Simulation summary

We ran r²SCAN on a (010)-oriented surface of TaW2Ge2Si4 (space group Cm) (4.6 Å thick layer) and found that its DOS within ~0.2 eV of E_F is 0.514 states/eV per atom.
We ran r²SCAN on a neutral Cr vacancy (6-fold site) in a sheet of Cr3AlO4Cl4 (24-atom cell, from the pure elements) (remark: doubtful: it includes the strain energy of another functional's geometry) and found that its ΔE_f is 6.4 eV.
When BaSrZr2O6 (space group I-42m) is calculated with GGA-PBEsol, the E_f is -3.4 eV atom⁻¹.
When the (001) surface of rock-salt NaF (space group Fm-3m) (7.0 Å film) is calculated with HSE06@PBE, the theoretical energy gap is 7.6 eV. Experiment gives bulk NaF (Fm-3m) a band gap of 11.5 eV.
We ran MACE-MPA-0 (machine-learned potential) on MnGaSn (space group P4/nmm) and found that its Hill shear modulus is 36.93 GPa, its E_VRH is 91.03 GPa, its C11 is 102.1 GPa, its C12 is 28.81 GPa, its C13 is 33.56 GPa and its C33 is 116.4 GPa.
We ran GGA-PBE on a neutral In vacancy in InSb (space group P3m1) (36-atom cell, Sb-rich) and found that its ΔE_f is 2.1 eV.
When a (001)-oriented slab of NbC (~11 Å thick, outermost Nb replaced by Hf) is calculated with GGA-PBE, the theoretical energy gap is 0.0 eV.
We ran SCAN on pyrite-type IrSe2 (remark: doubtful: it includes the strain energy of another functional's geometry) and found that its E_f is -0.2 eV atom⁻¹.